DFT results

tetragonal Y2Ge2O7 (100)/trigonal La2O2Se (0001) heterojunction by r²SCAN+rVV10 with HSE06 band edges -> valence offset (film less substrate) -2.89 eV, conduction offset (film less substrate) -0.316 eV
Rh (111)–Al2SiO5 (101) interface by r²SCAN+rVV10 -> spacing 1.90 Å
orthorhombic Ca2Sn (001)/orthorhombic Ta3N5 (001) heterojunction by r²SCAN+rVV10 with HSE06 band edges -> valence offset (film less substrate) 2.27 eV, conduction offset (film less substrate) 0.412 eV
Zr3Ti on amorphous HfO2 by r²SCAN (remark: a learned potential made the glass) -> work function of the parted electrode 3.49 eV, unrelaxed work of separation 3.75 J/m²
Mg2AsN3 [No. 36], (110)-oriented surface by r²SCAN -> semilocal ionisation energy 5.86 eV, semilocal electron affinity 2.60 eV
cubic Nb3Au (110)/cubic LuIr2 (110), coincidence cell 2 by r²SCAN+rVV10 -> work of separation 5.87 J/m², shortest distance across 2.54 Å, contact potential -0.566 eV
trigonal GeO2 (10-10)/orthorhombic PdF4 (100) heterojunction by r²SCAN+rVV10 with HSE06 band edges -> valence offset (film less substrate) 0.140 eV, conduction offset (film less substrate) 2.62 eV
tetragonal HgI2 (001)/cubic Bi12GeO20 (100) heterojunction by r²SCAN+rVV10 with HSE06 band edges -> valence offset (film less substrate) 0.182 eV, conduction offset (film less substrate) -1.42 eV
cubic HfO2 (111)/hexagonal Ca5P3O12F (0001) by r²SCAN+rVV10 -> work of separation 0.788 J/m², shortest distance across 2.16 Å, interface dipole 1.53 eV
NbS2 contact to single-layer GaTe by r²SCAN+rVV10 -> unrelaxed work of separation 0.292 J/m², spacing 3.39 Å, work function of the contact 6.29 eV, change of vacuum level on adding the sheet -1.07 eV
film of cubic NdPt2 (111) on trigonal CaZn2As2 (0001) by r²SCAN+rVV10 with HSE06 band edges (remark: this method failed a lab check: a barrier's change between two metals on one substrate; 4f levels left out) -> electron barrier 0.843 eV, hole barrier 0.370 eV
P4/nmm LaSF(001) on Pm-3m BaSnO3(100) by r²SCAN+rVV10 -> work of separation 1.30 J/m², shortest distance across 2.46 Å, interface dipole 0.812 eV
orthorhombic TaB (111)/cubic Ba3SnO (100), coincidence cell 3 by r²SCAN+rVV10 -> work of separation 1.80 J/m², shortest distance across 1.96 Å, contact potential 1.73 eV
orthorhombic CaAg (001)/cubic CoSi2 (111) by r²SCAN+rVV10 -> work of separation 2.23 J/m², shortest distance across 2.49 Å, contact potential -2.01 eV
hexagonal Ca5P3O12F (0001)/rhombohedral Al2O3 (0001) heterojunction by r²SCAN+rVV10 with HSE06 band edges -> valence offset (film less substrate) -1.41 eV, conduction offset (film less substrate) -2.06 eV
SiO2 (110) [I-42d]/hexagonal InN (10-10) heterojunction by r²SCAN+rVV10 with HSE06 band edges -> valence offset (film less substrate) -3.42 eV, conduction offset (film less substrate) 3.73 eV
Ag (001)–BeAl2O4 (101) interface by r²SCAN+rVV10 -> spacing 1.52 Å
junction between Mg0.6875Hg0.3125Te and MgTe on a (001) Hg0.625Zn0.375Te substrate by HSE06 with spin–orbit coupling -> electron barrier from the first layer into the second 0.921 eV, hole barrier from the first layer into the second 0.467 eV, calculated first layer's gap 1.63 eV, calculated second layer's gap 3.02 eV
Ag (111)–Li2O (111) interface by r²SCAN+rVV10 (remark: this method failed a lab check: a work of adhesion's change between two substrates) -> work of separation 0.570 J/m², work of adhesion (at most twice the metal's surface energy) 0.570 J/m², contact angle 123 degrees
film of cubic Fe (100) on cubic CdS (100), coincidence cell 2 by r²SCAN+rVV10 with HSE06 band edges (remark: this method failed a lab check: a barrier's change between two metals on one substrate) -> electron barrier 0.339 eV, hole barrier 1.77 eV
cubic Au (110)/hexagonal LiO (10-10) by r²SCAN+rVV10 (remark: this method failed a lab check: work of separation) -> work of separation 0.494 J/m²
Imma NiFe2O4(100) [spinel (110)] on Fd-3m Ge(110) by r²SCAN+rVV10 with HSE06 band edges -> valence offset (film less substrate) -1.68 eV, conduction offset (film less substrate) 0.158 eV
TaN (10-10) [P-6m2]/cubic ZnSe (110) by r²SCAN+rVV10 (remark: this method failed a lab check: work of separation) -> work of separation 0.344 J/m²
tetragonal PbTiO3 (100)/monoclinic Al2O3 (100) heterojunction by r²SCAN+rVV10 with HSE06 band edges -> valence offset (film less substrate) 1.20 eV, conduction offset (film less substrate) -2.58 eV
P4/nmm LaSF(001) on C2/c Ba2ZnO3(001) by r²SCAN+rVV10 with HSE06 band edges -> valence offset (film less substrate) 0.687 eV, conduction offset (film less substrate) -1.43 eV
cubic Rh (110)/orthorhombic MgSiN2 (010) by r²SCAN+rVV10 (remark: this method failed a lab check: work of separation) -> work of separation 2.37 J/m²
cubic MgIn2S4 (100)/cubic ZnS (100) by r²SCAN+rVV10 -> work of separation 1.75 J/m², shortest distance across 2.33 Å, interface dipole -0.667 eV
cubic ErAuSn (100)/orthorhombic Rb2S5 (001) heterojunction by r²SCAN+rVV10 with HSE06 band edges (remark: 4f levels left out) -> valence offset (film less substrate) 1.23 eV, conduction offset (film less substrate) -1.50 eV
Sb (0001)–KBr (110) interface by r²SCAN+rVV10 -> spacing 3.31 Å
cubic Li2O (111)/hexagonal LiO (0001) heterojunction by r²SCAN+rVV10 with HSE06 band edges -> valence offset (film less substrate) 0.415 eV, conduction offset (film less substrate) 2.72 eV
cubic AgCl (100)/orthorhombic SrSnO3 (010) heterojunction by r²SCAN+rVV10 with HSE06 band edges -> valence offset (film less substrate) 1.14 eV, conduction offset (film less substrate) -0.0790 eV
Ba0.5Sr0.5TiO3/K0.5Ag0.5TaO3 on K0.5Ag0.5TaO3(001) by a dielectric-dependent hybrid with spin–orbit coupling -> hole barrier from the first layer into the second 0.126 eV, calculated first layer's gap 3.28 eV, calculated second layer's gap 3.58 eV